We ran r2SCAN on Fr₂Pb₃O₆ (francium lead oxide) in C2/m and found that its electron mass (at 11° from c) is 1.9 m_e and its electron mass (across that direction) is 3.0 m_e.
When K2Cr2SnS6 in C2/m is calculated with r2SCAN, the electron mass (at 2° from a) is 1.2 m_e, the electron mass (along b) is 1.9 m_e and the electron mass (at 2° from the normal to the ab plane) is 11 m_e.
We ran r2SCAN+rVV10 on LiPuCl₅ (lithium plutonium chloride) in C2/c and found that its electron mass (at 7° from [101]) is 12 m_e and its electron mass (at 9° from [10−1]) is 42 m_e.
We ran r2SCAN on Tb₃ReO₇ (terbium rhenium oxide) in Amm2 and found that its electron mass (along c) is 13 m_e, its electron mass (along b) is 26 m_e and its electron mass (along a) is 44 m_e.
We ran r2SCAN+U on CaTi4O8 in P-1 and found that its electron mass (along b) is 0.92 m_e, its electron mass (at 8° from the normal to the ab plane) is 4.7 m_e and its electron mass (at 10° from the normal to the bc plane) is 11 m_e.
We ran r2SCAN on FeBeSi (iron beryllium silicide) in I4mm and found that its electron mass (in the ab plane) is 1.6 m_e and its electron mass (along c) is 1.4 m_e.
When Al4 C1 O4 in Cmc2₁ is calculated with r2SCAN, the electron mass (along c) is 0.40 m_e, the electron mass (along a) is 0.40 m_e and the electron mass (along b) is 0.41 m_e.
When Ba5AlIr2O11 in Pnma is calculated with r2SCAN, the electron mass (along b) is 30 m_e.
We ran r2SCAN on CuInTeO6 in P42nm and found that its electron mass (in the ab plane) is 3.6 m_e and its electron mass (along c) is 21 m_e.
We ran r2SCAN on AgCuSe (silver copper selenide) in Cmcm and found that its electron mass (along b) is 0.18 m_e, its electron mass (along a) is 0.52 m_e and its electron mass (along c) is 0.53 m_e.
We ran r2SCAN+rVV10 on RaSiAs2 in I-42d and found that its electron mass (in the ab plane) is 0.37 m_e and its electron mass (along c) is 0.70 m_e.
We ran r2SCAN on Bi1 F5 Ge1 in P1 and found that its electron mass (at 23° from [110]) is 0.95 m_e, its electron mass (at 21° from [1−11]) is 1.2 m_e and its electron mass (at 12° from [1−1−1]) is 5.1 m_e.